First-principles data

zincblende boron nitride, point defect Si_B, 1 out of 27 by r2SCAN+rVV10 (remark: doubtful) → total spin magnetic moment of the cell 0.332 μB, largest local magnetic moment (spin contribution) 0.006 μB
indium gallium sulfide (InGa3S4) (P3m1, #156), neutral point defect V_Ga (site 2 of 3), 32-atom simulation cell by PBE+D4 (remark: doubtful: the moment doesn't fit the electron count, so bands are partly filled on this k-mesh) → total spin magnetic moment of the cell 0.558 μB, largest local magnetic moment (spin contribution) 0.096 μB
CdCl2-type nickel dichloride, point defect Se_Cl, 12.5% Se doping, -4.5% biaxial strain in the (0001) plane by DFT-r2SCAN → total spin magnetic moment of the cell 7 μB, largest local magnetic moment (spin contribution) 1.568 μB
aluminium oxide (R3m, #160), point defect Zn_Al (5-fold site), 1 out of 14 by DFT-PBE (remark: doubtful: the moment doesn't fit the electron count, so bands are partly filled on this k-mesh) → total spin magnetic moment of the cell 0.629 μB, largest local magnetic moment (spin contribution) 0.138 μB
cesium manganese antimonide (CsMnSb) (P4/nmm, #129), neutral point defect Mn_i, 24-atom simulation cell by DFT-r2SCAN → total spin magnetic moment of the cell 3.008 μB, largest local magnetic moment (spin contribution) 4.155 μB
octalithium stannate (R-3, #148), point defect Pb_Li (3-fold site), 6.25% Pb doping by DFT-PBEsol → total spin magnetic moment of the cell 1 μB, largest local magnetic moment (spin contribution) 0.117 μB
GeSn5N8 (F-43m, #216), neutral point defect V_N (next to 4 Sn), 28-atom simulation cell by DFT-PBE (remark: doubtful) → total spin magnetic moment of the cell 0.462 μB, largest local magnetic moment (spin contribution) 0.106 μB
yttrium orthoniobate (P2/c, #13), neutral point defect H_i, 24-atom simulation cell by DFT-PBEsol → total spin magnetic moment of the cell 1 μB
GeSiO4 (Cmmm, #65), point defect Cl_O (next to 1 Ge and 2 Si), 1 out of 16 by HSE06+D3(BJ) (remark: doubtful) → total spin magnetic moment of the cell 0.000 μB, largest local magnetic moment (spin contribution) 0.000 μB
GeSi2N4 (Pm, #6), neutral point defect V_N (site 5 of 8), 28-atom simulation cell by DFT-PBE (remark: doubtful) → total spin magnetic moment of the cell 0.458 μB, largest local magnetic moment (spin contribution) 0.066 μB
ZrSn3Se8 (P-3m1), I substituting for Se (next to 3 Sn), 6.25% I by DFT (LDA) (remark: doubtful) → total spin magnetic moment of the cell 0.003 μB, largest local magnetic moment (spin contribution) 0.001 μB
hafnium zirconium oxide (HfZr3O8) (P-4m2, #115), neutral point defect V_Zr (site 1 of 2), 48-atom simulation cell by DFT (LDA) → total spin magnetic moment of the cell 4 μB, largest local magnetic moment (spin contribution) 0.611 μB
tungsten molybdenum oxide (W3MoO12) (P4, #75), neutral point defect V_W (site 3 of 3), 32-atom simulation cell by DFT-PBE → total spin magnetic moment of the cell 2 μB, largest local magnetic moment (spin contribution) 0.314 μB
orthorhombic barium titanium oxide, neutral point defect V_Ba, 30-atom simulation cell by DFT-PBEsol (remark: doubtful: the moment doesn't fit the electron count, so bands are partly filled on this k-mesh) → total spin magnetic moment of the cell 1.331 μB, largest local magnetic moment (spin contribution) 0.120 μB
Li4PbSe2I2 (P4/mmm), S substituting for I (8-fold site), 1 in 8 by DFT-PBE (remark: doubtful) → total spin magnetic moment of the cell 0.973 μB
wurtzite GaN (P63mc), Zn substituting for Ga, 1 in 18 by SCAN (remark: doubtful) → total spin magnetic moment of the cell 0.421 μB, largest local magnetic moment (spin contribution) 0.029 μB